Calculated properties

* Sr₁₅AcBiHf₁₅O₄₈ [P1]: r2SCAN0 calculated energy band gap 4.87 eV